Formula & Symmetry & Case & Theory & Remark & Result \\
\hline
Y2Sc2InN5 & R3m & -4.5% biaxial strain in the (11-20) plane & PET-OMat-S (machine-learned potential) & - & energy relative to the unstrained cell 65.95 meV/atom; mean in-plane stress, positive in tension -19.15 GPa \\
monoclinic Al5 As6 Ga1 & Cm, monoclinic & uniaxial strain ε = +2% along [100] & GFN1-xTB (tight binding) & - & energy relative to the unstrained cell 2.125 meV/atom; uniaxial stress, positive in tension 1.547 GPa \\
monoclinic Ge5 N8 Si1 & Pm, monoclinic & +3% (001) biaxial strain, out-of-plane dimension fixed & PET-OMAD-S (machine-learned potential) & - & energy relative to the unstrained cell 29.01 meV/atom; mean in-plane stress, positive in tension 12.07 GPa \\
wurtzite ZnTe & P63mc, hexagonal & uniaxial strain ε = -1% along [0001] & bond-order (force field) & - & energy relative to the unstrained cell 0.655 meV/atom; uniaxial stress, positive in tension -0.754 GPa \\
rhombohedral In1 N2 Sc1 & R-3m, rhombohedral & uniaxial strain ε = -3% along [0001] & PET-MAD-S 1.6 (machine-learned potential) & - & energy relative to the unstrained cell 11.78 meV/atom; uniaxial stress, positive in tension -10.56 GPa \\
monoclinic Ge1 Si1 & Cm, monoclinic & uniaxial strain ε = -1.5% along [100] & Tersoff (force field) & - & energy relative to the unstrained cell 2.117 meV/atom; uniaxial stress, positive in tension -2.106 GPa \\
rhombohedral C2 Ta1 V1 & R-3m, rhombohedral & (10-10) biaxial strain, ε = +3% & PET-OMAD-S (machine-learned potential) & - & energy relative to the unstrained cell 29.00 meV/atom; mean in-plane stress, positive in tension 15.44 GPa \\
cubic Al4 Mg1 O8 Zn1 & F-43m, cubic & (111) biaxial strain, ε = +1.5% & CHGNet 0.3.0 (machine-learned potential) & - & energy relative to the unstrained cell 4.333 meV/atom; mean in-plane stress, positive in tension 4.617 GPa \\
GeSiN2O & Cm & -1.5% biaxial strain in the (001) plane & PBE & - & energy relative to the unstrained cell 5.017 meV/atom; mean in-plane stress, positive in tension -4.118 GPa \\
tetragonal S1 Te1 Zn2 & P-4m2, tetragonal & (001) biaxial strain, ε = -3% & Stillinger-Weber (force field) & - & energy relative to the unstrained cell 19.36 meV/atom; mean in-plane stress, positive in tension -4.397 GPa \\
Al3InAs4 & P-43m & +0.5% uniaxial strain along [110] & PBE & - & energy relative to the unstrained cell 0.171 meV/atom; uniaxial stress, positive in tension 0.458 GPa \\
rhombohedral As1 B1 P1 Tl1 & R3m, rhombohedral & (11-20) biaxial strain, ε = -3% & PBE & doubtful: it includes the strain energy of another functional's geometry & energy relative to the unstrained cell 30.48 meV/atom \\
hexagonal diamond Si & P63/mmc, hexagonal & -2.25% (0001) biaxial strain, out-of-plane dimension fixed & MACE-MPA-0 (machine-learned potential) & - & energy relative to the unstrained cell 14.72 meV/atom; mean in-plane stress, positive in tension -5.337 GPa \\
wurtzite CdSe & - & ε = +3% along [11-20], all other strain components zero & LDA & doubtful & energy relative to the unstrained cell 5.370 meV/atom \\
tetragonal Cr1 Fe2 Hf1 & P4/mmm, tetragonal & uniaxial strain ε = -3.6% along [001] & PET-MAD-S 1.6 (machine-learned potential) & - & energy relative to the unstrained cell 14.62 meV/atom; uniaxial stress, positive in tension -9.149 GPa \\
rhombohedral Al1 N4 Sc3 & R-3m, rhombohedral & uniaxial strain ε = -1.6% along [0001] & PBEsol & - & energy relative to the unstrained cell 3.773 meV/atom; uniaxial stress, positive in tension -6.968 GPa \\